Simulation summary

Task: estimate the HISS result for Al_Hf defect near the interface between amorphous HfO2 and the amorphous SiO2 beneath it (0.2 Å into the amorphous HfO2 from interface 2, at a site bonded to 7 O) (remark: one site in one model; shallow levels aren't counted).
Answer: stable charge state at the a-HfO2 VBM 0.00 e and charge state of lowest formation energy at the conduction band minimum of amorphous HfO2 -1 e